First-principles data

Ni6CuIn3Au2 in Pmm2; PET-OMat-S (machine-learned potential); V/N 16 Å3/atom
LiSbSe2, bismuth incorporated on the selenium sublattice (6-fold site) in a sheet, substituted fraction x = 1/16; DFT-PBEsol; lattice parameter a 3.965 Å; thickness excluding van der Waals radii 8.932 Å; mean dopant–neighbour distance over the 6 closest atoms 2.994 Å; relative change in area per atom 0.104 %